{"formula": "bixbyite In2O3", "case": "vacancy-W pair (Va_In–W_In), charge +1, spin 1/2, on the In site with 6 O at a mean 2.18 Å and the In site with 6 O at a mean 2.19 Å, about C1 symmetry, nucleus: In with 6 O at 2.07 to 2.30 Å, 2.3 Å from the atom with the most spin", "xc": "DD-PBE0 on HSE06 geometries", "remark": "this charge is never the stable one; the isotropic part lacks core polarization", "isotropic ¹¹⁵In hyperfine coupling a [MHz]": -146, "axial ¹¹⁵In hyperfine coupling b (A∥ = a + 2b) [MHz]": -1.89}